Calculated properties

Si [I-43m], gallium substitutional (Ga_{Si}) (site 2 of 4), sublattice concentration 1/46 by GGA-PBE → ΔE_sub 1.16 eV
Ge5SnN8 [Pm], neutral germanium vacancy (V_{Ge}) (site 1 of 5), 28-atom supercell, referenced to the pure elements by AM05 (remark: doubtful: it includes the strain energy of another functional's geometry) → energy of formation 8.40 eV
Na3Ag2Cl5 [C2/m] by PBE0@PBE → computed maximum bandgap in the neighbourhood of the Fermi energy 4.961 eV, computed HOMO-LUMO energy gap ΔEHL 4.961 eV
Pt3Au [Cmmm] by RPBE → near-Fermi-level density of states (DOS, window half-width ≈ 0.4 eV) 1.060 states/eV per atom
MgZn5O6 [P31m], chlorine substituting for oxygen (Cl_{O}) (site 2 of 3), sublattice concentration 1/18 by GGA-PBEsol → ΔE_sub 2.20 eV
PtGa2 [I4/mmm], Zn substituting for Ga, under -0.8% of biaxial strain in the (001) plane, 12.5% Zn by GGA-PBE → near-Fermi-level density of states (DOS, window half-width ≈ 0.4 eV) 0.379 states/eV per atom
MoTe2, 2D sheet by HSEsol → E_vac − E_VBM 5.28 eV
(111) Ni surface [Fm-3m], 8.1 Å thick layer by LDA (VWN) → net magnetization 0.66 μB/atom